DFT results

Crystal, Symmetry, Method, Result
barium ruthenate, "Cmcm, #63", DFT (r2SCAN), formation energy -1.9 eV/atom
Bi2Sb2S3, R-3m, r2SCAN+rVV10, shear modulus 20 GPa; Young's modulus 51 GPa
Au1 Ti1 W2, "P4/nmm, #129", DFT (r2SCAN), bulk modulus 227 GPa
wurtzite-derived cadmium germanium nitride, -, "the study of doping limits (r2SCAN, against HSE06's band edges)", p-type doping limit above the valence-band top 1.43 eV; n-type doping limit below the conduction-band bottom -1.15 eV; higher doping limit 1.43 eV